Simulation summary

TiSn2S2Te2Se2 (C2/m) was studied in PET-OMat-S (machine-learned potential) (remark: doubtful: it includes the strain energy of another functional's geometry), where its ΔH_mix relative to TiSn2S2Se4 (C2/m) and TiSn2S2Te4 (C2/m) equals 1.684 meV atom⁻¹.